Formula	Space group	System	Theory	Magnetization M [Bohr magnetons per atom]
manganese hexafluorotitanate	Fm-3m, #225	-	MS-B86bl	0.62
MnBaSO	P21/m, #11	(010) plane strained biaxially by +2%	AK13	0.00
RbScMnCl6	P312	-	hybrid DFT (HSE06)	0.56
Ni9Pt2Mn	P-3m1, #164	-	r2SCAN+rVV10	0.97
CrBa2SbO6	Fm-3m, #225	(111) plane strained biaxially by -0.75%	PBE0	0.30
CuCoPrB2	F222, #22	-	SCAN+rVV10	0.58
MnCu2SiSe4	I-42m, #121	with the lattice vectors of Cu2CdSiSe4	SCAN	0.62
Mn2SrNAs	Cmcm, #63	-	WC	0.00
FrRhF6	R-3	-	BEEF-vdW	0.25
CrBaF6	R-3m, #166	-	r2SCAN+rVV10	0.25
MoK2Br6	R-3, #148	-	DFT (PBEsol)	0.22
Co2YSiAs	I4mm, #107	with the lattice vectors of YCo2SiP	DFT (PBEsol)	0.06